## Zr2CN (space group P4/mmm, No. 123), P4/mmm order with 67% unlike pairs
DFT-PBEsol results
remark: doubtful: it includes the strain energy of another functional's geometry
configurational energy (P4mm ordering taken as zero): -13.16 meV/atom